{"compound": "tetragonal (P42/nmc) HfO2", "system": "clamped to the polar phase's (001) plane at +1% biaxial strain, in its own lowest orientation", "method": "LDA", "remark": "not checked against measurements", "calculated band gap [eV]": 4.54}
{"compound": "reaction Ru(dmpd)2* + H* → Ru(dmpd)* + Hdmpd* on Ru(10-11)", "system": "Hdmpd: 2,4-dimethyl-1,3-pentadiene, dmpd: 2,4-dimethylpentadienyl", "method": "rev-vdW-DF2", "remark": "this method missed its lab check; the path may rise further; only an estimate, as no saddle converged", "reaction barrier referenced to the separately adsorbed reactants [eV]": 1.37}
{"compound": "amorphous TiO2 surface bearing 4.1 OH groups per nm²", "system": "tricarbonyl(trimethylenemethane)ruthenium adsorbed on a full inhibitor layer of butylphosphonic acid (bound by BuPO3H2 + OH* → PC4H10O3* + H2O; 3.4 per nm²), supercell area 1.46 nm², p_gas = 10 Pa", "method": "transition-state theory on r2SCAN+rVV10", "remark": "not checked against measurements; one patch of a glass that a learned potential made; with estimated vibrations", "log10 θ_mol,eq (fractional, non-reactive) at 250 °C": -7.4}
{"compound": "magnesium aluminium oxide spinel", "space_group": "#227", "system": "point defect Na_Mg", "method": "r²SCAN", "closest sodium–oxygen distance, charge state 0 [Å]": 2.06, "off-center distance of the Na dopant, charge state 0 [Å]": 0.03}
{"compound": "clean Cu(111) surface", "system": "Al atom (bonded to 3 Cl, and to 3 Cu of the surface) of intact adsorbed AlCl3, at a coverage of 1.14/nm²", "method": "RPBE ΔSCF on r2SCAN+rVV10 geometries", "remark": "its lab check passed, but had no case like this; its calibration, in a metal, may not carry over", "Al 2p3/2 core-level binding energy relative to E_F (calibrated against one experimental peak) [eV]": 73.85}
{"compound": "the reaction cyclo[CH(SiH3)CHCHCHCH]* → (Cp)* + SiH3* on Co/Si-terminated CoSi2(110)", "method": "r2SCAN+rVV10//rev-vdW-DF2", "remark": "not checked against measurements", "reaction energy at infinite separation of the adsorbed species [eV]": -0.84}
{"compound": "aqueous species La(C2O4)(H2O)7⁺", "system": "capped square antiprismatic, singlet, ligand bound by 2 carboxyl O; ligand, in any protonation state: oxalate", "method": "ωB97M-V/SMD//B3LYP-D4 with no outer waters", "lowest lanthanum–carboxyl oxygen Wiberg bond order": 0.32, "largest Wiberg index of the La–O bonds to carboxyl donor atoms": 0.33, "WBI_min(La–OH2)": 0.22, "La–H₂O Wiberg bond order (highest value)": 0.24}
{"compound": "InGaZnO4 (amorphous, quench rate = 270 K/ps)", "system": "O atom (bonded to 2 In and 2 Zn; 3.25 Å from the defect) at interstitial H (charge -1; as H on metal; nearest metals Ga at 1.6 Å, Ga at 2.0 Å, In at 2.6 Å, Zn at 3.5 Å and Zn at 3.5 Å)", "method": "HSE06 on r2SCAN geometries", "remark": "such values missed their lab check; a learned potential made the glass; usually not the lowest form at this charge; the sign means little, as η is near 1", "¹⁷O NMR quadrupolar coupling parameter C_Q [MHz]": -3.40}
{"compound": "otherwise clean In0.25Ga0.75N(10-10)", "system": "reaction H* + H* → H2(g) (recombinative desorption) at two bonded surface atoms (Ga-H and N-H), 1.39 nm² cell", "method": "r2SCAN+rVV10", "remark": "one random arrangement of the alloy", "ZPE correction to the barrier [eV]": -0.15, "ΔZPE of reaction (to separated products) [eV]": -0.23}
{"compound": "HfZrO4", "space_group": "P-1", "system": "C on Hf's site, an ordered alloy", "method": "r²SCAN", "Q_Bader(C), q = 0 [e]": 2.36, "Q_Bader(C), q = -1 [e]": 1.71, "Q_Bader(C), q = -2 [e]": 1.21}
{"compound": "interstitial hydrogen in amorphous In2O3", "system": "avg. over sites", "method": "DD-PBE0", "remark": "a learned potential made the glass; leaves out levels buried in the valence band, so may be too shallow", "filled Kohn-Sham defect level of H relative to the conduction band minimum (CBM) in the -1 charge state [eV]": -2.17}
{"compound": "surface step Al(Me-amd)(CH3)2(ads) → Al(Me-amd)(CH3)(ads) + CH3(ads) on the Al/Ni termination of NiAl(110)", "system": "Me-amd: N,N'-dimethylacetamidinate", "method": "RPBE//rev-vdW-DF2", "apparent activation energy relative to the gas-phase reactant [eV]": 0.61}
{"compound": "the reaction Mo((CH3)3CN)2* → Mo(CH3C(CH2)(CH3)N)((CH3)3CN)* + H* on Mo/N-terminated β-Mo2N(001)", "method": "harmonic transition-state theory on optB88-vdW//rev-vdW-DF2", "remark": "the same calculation in rev-vdW-DF2 missed its lab check on barriers; the program warned about an electronic state", "log10 k_fwd (s⁻¹) at 200 °C": 4.5, "log10 k_fwd (s⁻¹) at 300 °C": 5.9, "log10 k_fwd (s⁻¹) at 400 °C": 6.9, "log10(k_rev/s⁻¹) at 300 °C, per site at unit coverages": 5.3}
{"compound": "methylated amorphous SiO2 (a model of SiOCH), with 2.8 Si-CH3 and 1.4 OH per nm²", "system": "(tert-butyl)(dimethylamino)dimethylsilane adsorbed, 1.45 nm² cell", "method": "HSE06-D3(BJ)//r2SCAN+rVV10", "remark": "not checked against measurements; one patch of a glass that a learned potential made; the slab may have a lower form", "energy of molecular adsorption, with negative values meaning bound [eV]": -0.92}
{"compound": "rutile SnO2", "space_group": "P42/mnm", "system": "Ti on Sn's site", "method": "r2SCAN with HSE06 band edges + a polaron self-interaction correction", "remark": "less sure for a partly filled d or f shell; the host's gap may be too narrow; this method missed its lab check", "(+/0) CTL above the VBM [eV]": 0.35, "(+/0) CTL below the CBM [eV]": 2.50}
{"compound": "wet-etch step in which HF in water breaks the Si-Ge bond of the SiGe cluster model Si(GeH3)2(OH)-GeH3", "system": "plus 3 explicit H2O, etchant conc. 1 M, proceeding associatively", "method": "PBE0-D3(BJ)/SMD//B3LYP-D4", "remark": "this method missed its lab check; the change with temperature is unreliable; ωB97M-V's barriers for Ge and SiGe are far above those from measured etch rates", "log₁₀(k_TST/s⁻¹) per bond (80 °C, [etchant] = 1 M)": -0.2}
{"compound": "loss of one Cl atom from adsorbed SiCl4 to the Mo(110) surface, leaving SiCl3* and Cl*", "method": "rev-vdW-DF2", "remark": "the saddle is mainly another motion than the bond's breaking; further bonds break past the saddle", "d_TS(Si-Cl), breaking bond [Å]": 2.08, "abs(ν_imag) at the TS, rigid slab [cm^-1]": 120, "net adsorbate charge at the transition state from Bader analysis [e]": -0.28, "change in forward activation energy on including zero-point energy [eV]": -0.01}
{"compound": "W(110)/a-HfO2/W(110) MIM structure with 6.2 added oxygen atoms per nm²", "system": "W atom (bonded to 2 O at 2.04 to 2.09 Å and 8 W at 2.64 to 3.26 Å; in the electrode's outer plane) in a stack", "method": "r2SCAN ΔSCF", "remark": "atoms' shifts narrowly missed their lab check; one small model of the interface; the stack has a lower, rebuilt form", "W 4f7/2 core-level binding energy referenced to E_F and calibrated against one experimental peak [eV]": 31.45, "W 4f BE shift vs. the electrode-interior average [eV]": 0.37}
{"compound": "Si-terminated HfSi(210) (lattice constants b < c < a) with adsorbed SiClCH3", "method": "rev-vdW-DF2", "remark": "this method missed its lab check; some starts fell apart, so it may be short-lived", "formation energy ΔE_f with respect to gaseous CH4, SiH4, HCl and H2 [eV]": -1.66}
{"compound": "I-elimination step SiI2N(C(CH3)(NCH3))(CH3)(ad) → SiIN(C(CH3)(NCH3))(CH3)(ad) + I(ad) on the Ru/Si termination of CsCl-structure RuSi(110)", "method": "RPBE//rev-vdW-DF2", "remark": "not checked against measurements", "reaction energy at infinite separation of the adsorbed species [eV]": -0.55}
{"compound": "gas-phase dissociative electron attachment e⁻ + InBr3(NCMe) → InBr2(NCMe) + Br⁻", "system": "NCMe: acetonitrile", "method": "r2SCAN-D4//ωB97X-D3(BJ)", "remark": "not checked against measurements", "thermodynamic threshold (T = 0 K) [eV]": 0.05}
{"compound": "bare (100) face of TiN", "system": "Mo(C6H6)2 adsorbed on a full inhibitor layer of bis(dimethylamino)dimethylsilane (bound by SiMe2(NMe2)2 → SiC4H12N* + C2H6N*; 1.1 per nm²), less one molecule per cell,, surface cell area 1.78 nm²", "method": "transition-state theory on rev-vdW-DF2//r2SCAN+rVV10", "remark": "not checked against measurements; a structure isn't fully relaxed; its electronic state is in doubt; with estimated vibrations", "Arrhenius activation energy E_a,des for desorption of the intact molecule, T = 250 °C [eV]": 0.68, "log10(k_des/s⁻¹) for molecular desorption at 150 °C": 8.3, "log10(k_des/s⁻¹) for molecular desorption at 250 °C": 9.9, "log10(k_des/s⁻¹) for molecular desorption at 350 °C": 10.9}
{"compound": "vacancy left by removing one Si atom from the Pd/Si-terminated (0001) surface of Fe2P-type Pd2Si", "system": "bulk-truncated surface, most stable termination", "method": "RPBE + transition-state theory with r2SCAN vibrations", "remark": "the same calculation in r2SCAN missed its lab check on pure metals' adatoms; the vibrations may not be converged with the k-points; the crystal distorts easily, so it may depend on the cell; may be far off, as the crystal is nearly unstable", "log10 of the defect diffusion coefficient in cm²/s at 300 °C": -9.9, "log10 of the mass-transfer surface diffusivity δ_s·D_s in cm^3/s at 100 °C, stoichiometric composition": -29.3, "log10 of the mass-transfer surface diffusivity δ_s·D_s in cm^3/s at 300 °C, stoichiometric composition": -22.1, "log10 of the mass-transfer surface diffusivity δ_s·D_s in cm^3/s at 400 °C, stoichiometric composition": -20.0}
{"compound": "hfac ligand transfer from BH2OC(CF3)(CHC(CF3)(O))* to the Rh(111) surface to give BH2*", "system": "hfac: hexafluoroacetylacetonate", "method": "rev-vdW-DF2", "remark": "not checked against measurements; a bond is so stretched that an adsorbate may be little more than its pieces", "reaction energy at infinite separation of the adsorbed species [eV]": 0.21}
{"compound": "isolated neutral He–Hf atom pair", "system": "lowest state found, referenced to the free atoms", "method": "scalar-relativistic LDA", "remark": "not checked against measurements; lacks spin-orbit coupling, which matters here", "interatomic potential energy U(r) at r = 1.2 Å [eV]": 8.067, "interatomic potential energy U(r) at r = 1.3 Å [eV]": 4.924, "interatomic potential energy U(r) at r = 1.4 Å [eV]": 2.942, "interatomic potential energy U(r) at r = 1.5 Å [eV]": 1.722, "interatomic potential energy U(r) at r = 1.6 Å [eV]": 0.994, "interatomic potential energy U(r) at r = 1.8 Å [eV]": 0.342}
{"compound": "β-ZrF4(100)", "system": "ligand transfer F* + HI → I* + HF, which hands I to a top Zr atom (originally bonded to 6 F), 1.54 nm² cell", "method": "transition-state theory on HSE06-D3(BJ)//r2SCAN+rVV10", "remark": "r2SCAN+rVV10 missed its lab check on barriers; a lower path may exist; the products lie above the transition state", "log10 of the gas-surface reaction rate per open site in s⁻¹ at 1 Torr and 150 °C, gas phase as the initial state": 0.2, "log10 of the gas-surface reaction rate per open site in s⁻¹ at 1 Torr and 250 °C, gas phase as the initial state": 0.5, "log10 of the gas-surface reaction rate per open site in s⁻¹ at 1 Torr and 350 °C, gas phase as the initial state": 0.8, "log10 of the kinetic constant in s⁻¹ for the adsorbed molecule passing over the barrier at 150 °C": 4.3, "log10 of the kinetic constant in s⁻¹ for the adsorbed molecule passing over the barrier at 250 °C": 5.8, "log10 of the kinetic constant in s⁻¹ for the adsorbed molecule passing over the barrier at 350 °C": 6.8}
{"compound": "m-ZrO2(-111) hydroxylated with 4.5 bridging OH nm⁻²", "system": "reaction SiMe2(NMe2)2 → SiMe2(NMe2)* + NMe2* (SiMe2(NMe2)2 = bis(dimethylamino)dimethylsilane), supercell area 1.33 nm², p_gas = 10 Pa", "method": "transition-state theory on rev-vdW-DF2//r2SCAN+rVV10", "remark": "this method missed its lab check on sticking probabilities; a lower path may exist; includes a rearrangement of the surface; with estimated vibrations", "log k (base 10, k in s⁻¹) for the surface reaction from the adsorbed state at 250 °C": -2.5}
{"compound": "a-Si3N4 slab terminated by NH2 (4.3 nm⁻²) and NH (4.3 nm⁻²)", "system": "Mo(CO)6 adsorbed on a full inhibitor layer of trichloro(propyl)silane (bound by Si(nPr)Cl3 + H* → SiC3H7Cl2* + HCl; 2.6 per nm²), less one molecule per cell,, surface cell area 1.16 nm²", "method": "transition-state theory on ωB97M-V//r2SCAN+rVV10", "remark": "not checked against measurements; one patch of a glass that a learned potential made; the slab has a lower form; with estimated vibrations", "Arrhenius activation energy E_a,des for desorption of the intact molecule, T = 250 °C [eV]": 0.46, "log10(k_des/s⁻¹) for molecular desorption at 150 °C": 10.9, "log10(k_des/s⁻¹) for molecular desorption at 250 °C": 12.0, "log10(k_des/s⁻¹) for molecular desorption at 350 °C": 12.7}
{"compound": "isolated neutral Pb–Bi atom pair", "system": "vs. E_cm, classical scattering on the repulsive part of V(r), lowest state found", "method": "scalar-relativistic LDA", "remark": "not checked against measurements", "σ_MT(E = 100 eV) [Å²]": 6.36, "σ_MT(E = 300 eV) [Å²]": 4.30, "σ_MT(E = 1000 eV) [Å²]": 2.57, "σ_MT(E = 3000 eV) [Å²]": 1.47}
{"compound": "gaseous Ir(OMe)2", "system": "name: dimethoxoiridium", "method": "binary-encounter-Bethe (BEB) theory on Hartree-Fock orbitals with an ωB97M-V threshold", "remark": "not checked against measurements; Hartree-Fock's electronic state may differ from DFT's; a ground state's spin is unsure", "total ionisation cross section σ_ion for 70 eV electrons [Å²]": 13.8, "total ionisation cross section σ_ion for 100 eV electrons [Å²]": 13.8, "total ionisation cross section σ_ion for 200 eV electrons [Å²]": 11.4, "total ionisation cross section σ_ion for 500 eV electrons [Å²]": 6.95, "total ionisation cross section σ_ion for 1000 eV electrons [Å²]": 4.28}
{"compound": "metallic silver (Ag)", "space_group": "#225", "system": "vacancy-assisted diffusion of substitutional Ti on Ag sites, path: the lowest for long-range travel", "method": "PBEsol", "remark": "a rival form or path lies close; this method missed its lab check", "lowest eigenvalue of the saddle-point elastic dipole tensor relative to the orientation-averaged ground state (positive for lattice expansion) [eV]": -1.3, "ΔP_2 (ΔP_1 ≤ ΔP_2 ≤ ΔP_3), principal values of the saddle-point elastic dipole minus the orientation-averaged ground-state dipole, positive = expansive [eV]": 0.1, "largest eigenvalue of ΔP_ij = P_ij(saddle) − ⟨P_ij(ground state)⟩ averaged over orientations (positive for lattice expansion) [eV]": 6.0}
{"compound": "H_i in a-In-Ga-Zn-O (In:Ga:Zn = 2:3:1)", "system": "O–(1 In, 2 Ga) sites, mean value", "method": "r²SCAN", "remark": "a learned potential made the glass; not checked against measurements", "relative energy with respect to the average oxygen site, charge +1 [eV]": 0.01}